Calculated properties

Crystal	System	Method	Remark	Result
α-cristobalite SiO2(101) slab with single (Q3) silanols at a coverage of 4.9 nm⁻²	O atom (in Cl3H2Hf2O3; bonded to H and Hf; accepting an H bond from O) of the adsorbed product of the step Hf-O-H* + HfCl4 → Hf-O-HfCl3* + HCl (earlier: HfCl4 binds at O-H and loses Cl as HCl, then H2O replaces the grafted group's Cl with OH, releasing HCl (three times)), adsorption density 0.61 nm⁻²	HSE06 ΔSCF on r2SCAN+rVV10 geometries	not checked against measurements; the product may have lower forms	O 1s XPS peak shift in binding energy, referenced to O with 2 bonded H neighbours in H2O vapour -1.74 eV
low-density amorphous InGaZnO4 (4.75 g/cm³)	O atom (of a hydroxyl; neighbours Zn at 2.00 Å (which has 4 O), Zn at 2.01 Å (4 O), Zn at 2.06 Å (4 O); H at 0.998 Å; 1.0 Å from the defect) at interstitial H (charge -1; as a hydroxyl; nearest metals Zn at 2.4 Å, Zn at 2.4 Å, Zn at 2.5 Å, Zn at 2.5 Å and Ga at 2.6 Å)	LAK ΔSCF on r2SCAN geometries	a learned potential made the glass; it may ionize in a larger cell; metals trap two of the electrons, and in HSE06 such forms are almost never as stable as charge +1; without the cell's charged background, about 0.2 eV higher per unit of positive charge	core-electron binding energy shift ΔCEBE of O 1s from the O mean in the defect-free film 1.09 eV
HfO2/nitrided SiO2 on Si(001)	O atom (bonded to 2 Hf at 1.93 to 1.94 Å with an angle of 128°; 5.1 Å into the amorphous HfO2 from the SiO2/HfO2 interface nearest the channel's upper face) in a stack	HSE06 ΔSCF	atoms' shifts narrowly missed their lab check; one small model of the interface; includes this model's interface dipole	O 1s core-electron binding-energy shift ΔEb against the interior average of the amorphous SiO2 on the top face of the channel -1.88 eV
amorphous HfO2/amorphous InGa3Zn2O8 heterostructure	O atom (bonded to 2 Ga at 1.84 to 1.91 Å and 1 In at 2.16 Å; 3.1 Å into the amorphous InGa3Zn2O8 from the interface) in a stack	r2SCAN ΔSCF on HSE06 geometries	atoms' shifts narrowly missed their lab check; one small model of the interface	O 1s core-level shift with respect to the mean binding energy in the a-InGa3Zn2O8 interior -0.80 eV
(001)-oriented monoclinic HfO2 on amorphous SiO2	O atom (bonded to 1 Si at 1.66 Å and 2 Hf at 2.16 to 2.35 Å; 3.1 Å from the defect's centre; 0.4 Å into the monoclinic HfO2 from the interface) at an O vacancy (charge +2; 1.8 Å into the monoclinic HfO2 from the interface) in a stack	PBEsol ΔSCF on HSE06 geometries	atoms' shifts narrowly missed their lab check; one small model of the interface; atoms move off their sites	ΔEB(O 1s) relative to the average inside defect-free monoclinic HfO2 1.40 eV; O 1s core-level shift in the initial-state approximation, referenced to the average over interior sites of defect-free m-HfO2 0.85 eV; final-state component of the O 1s CLS vs. the mean line in the interior of pristine m-HfO2 0.55 eV
amorphous HfO2/amorphous Al2O3 heterostructure	O atom (bonded to 2 Hf at 2.01 to 2.12 Å and 1 Al at 2.04 Å; 2.3 Å from the defect's centre; 1.0 Å into the amorphous HfO2 from the interface) at an O vacancy (charge 0; 1.0 Å into the amorphous Al2O3 from the interface) in a stack	HSE06 ΔSCF	atoms' shifts narrowly missed their lab check; one small model of the interface	change in the same atom's O 1s binding energy on introducing the defect 0.03 eV
bare RuAl(110)	O atom (bonded to C; one of 3 alike) of intact adsorbed Mo(CO)6, coverage 1.00 per nm²	RPBE ΔSCF on r2SCAN+rVV10 geometries	not checked against measurements; at best metastable, as a reacted form is lower; a charge-transfer final state, so the main line may lie higher	core-level shift (CLS) of O 1s, after addition of the surface's pre-adsorption work function, with respect to O bound to C in the free hexacarbonylmolybdenum(0) molecule -2.52 eV
Si(100)-2×1 surface saturated with H–Si–Si–OH dimers, all oriented the same way within a row	O atom (in C5H8O2; bonded to C, and to Si of the surface; accepting an H bond from O) of reacted acetylacetone (enol) (inserted into a surface Si-Si bond), adsorption density 0.85 nm⁻²	r2SCAN ΔSCF on r2SCAN+rVV10 geometries	not checked against measurements; other products may be lower	chemical shift ΔEb of the O 1s photoelectron line against C-bonded O in acetylacetone vapour -0.86 eV; initial-state part of the O 1s shift (relative to O bonded to C in gaseous Hacac) 0.94 eV; final-state (screening) part of the O 1s shift (relative to O bonded to C in gaseous Hacac) -1.80 eV